- tetragonal rhodium oxide (RhO) (P4$_2$/mmc): DFT-HSE06 theoretical band gap 0.00 eV
- trigonal nickel neptunium chloride (NiNpCl$_6$) (P-31m): DFT-HSE06 theoretical band gap 3.38 eV
- trigonal Ba$_2$(OH)$_2$IBr (P3m1): DFT-HSE06 theoretical band gap 4.75 eV
- monoclinic Sc$_6$Si$_2$TeSe$_3$ (C2/m): DFT-HSE06 theoretical band gap 0.00 eV
- S4Br2O15 (P1): DFT-HSE06 theoretical band gap 4.11 eV
- triclinic Li$_2$PdP$_4$O$_{12}$ (P-1): DFT-r2SCAN theoretical band gap 2.31 eV
- orthorhombic francium cobalt iron fluoride (FrCoFeF$_6$) (Imma): r2SCAN+U theoretical band gap 1.64 eV
- monoclinic C$_2$H$_5$N$_9$O (P2$_1$/c): DFT-HSE06 theoretical band gap 5.16 eV